Formula & Space group & Case & measured & Theory & Remark & Result \\
\hline
MgCu$_{2}$ Laves phase & - & neutral vacant magnesium site ($\mathrm{Va_{Mg}}$), supercell size: 24 atoms, chemical potential limit: Mg-rich & - & MACE-MPA-0 (machine-learned potential) & - & formation energy 1.6 eV \\
4H-Ag & #194 & gold on a lattice site ($\mathrm{Au_{Ag}}$) (site 2 of 2), doped with 25% gold & - & LDA & doubtful & density of states N(E) averaged over approximately E$_{F}$ ± 0.4 eV 0.273 states/eV per atom \\
(100)-oriented K$_{2}$HgO$_{2}$ surface & #139 & 3.9 Å thick layer & - & revPBE+D3(BJ) & - & electron affinity (EA) 0.8 eV \\
Fe3Al & Fm-3m & - & ordered moment 2.14 μB (D03, for Fe, the other Fe site, not Fe1) & PBE & - & density of states N(E) averaged over approximately E$_{F}$ ± 0.4 eV 0.984 states/eV per atom; degree of spin polarisation around E$_{F}$ -22.50 %; largest local magnetic moment (spin contribution) 2.265 μ_B \\